Calculated properties

Task: estimate the hybrid DFT (HSE06) result for Si3GeN4O2 (space group P1, No. 1).
Answer: theoretical bandgap 5.93 eV

Q: What does DFT (LDA) give for RbAu5 (space group P6/mmm, No. 191)?
A: The theoretical bandgap is 0.00 eV.

Task: estimate the r²SCAN+D4 result for Ca2AuBi (space group Immm, No. 71).
Answer: theoretical bandgap 0.19 eV

Task: estimate the PBE0-1/3 result for AgInSnTe3Se (space group P1, No. 1).
Answer: theoretical bandgap 2.61 eV

Q: What does hybrid DFT (HSE06) give for Ti2Ge5C7 (space group R3m, No. 160)?
A: The theoretical bandgap is 1.46 eV.

Q: What does DSH give for barium lead oxide (space group C2/m, No. 12)?
A: The theoretical bandgap is 3.13 eV.

Q: What does r²SCAN0 give for CdHg3ZnSe5 (space group Imm2, No. 44) (pressurized to 2 GPa)?
A: The theoretical bandgap is 1.41 eV.

Q: What does DFT (r2SCAN) give for ordered MgS0.25Se0.75 (space group Pm-3m, No. 221) (-1% [001] uniaxial strain)?
A: The theoretical bandgap is 2.56 eV.